Calculated properties

PET-OMat-S (machine-learned potential) run on TaHfVC3 (space group P3m1), neutral Ta antisite on the vanadium site, 24-atom supercell, elemental reference states finished: defect formation enthalpy ΔHf = -0.4 eV